rev-vdW-DF2//r2SCAN+rVV10 gives the reaction O-W(NtBu)2(NMe2)* + H2S → O-W(NtBu)2(SH)* + HNMe2 (co-reactant's ligand exchange; following O-H* + W(NtBu)2(NMe2)2 → O-W(NtBu)2(NMe2)* + HNMe2; the grafted W is bonded to one O of the surface) on hydroxylated α-cristobalite SiO2(101) (single silanols, 4.9 OH/nm²) (periodic cell with a 1.63 nm² cross section) (remark: not checked against measurements) a reactant adsorption energy (negative if bound) of -0.49 eV, a final-state energy with the by-product desorbed, referenced to the isolated reactants of -0.02 eV, an E(adsorbed products before desorption) − E(separated reactants) of -0.73 eV and an energy change on desorption of the product molecule (adsorbed → gas) of 0.71 eV.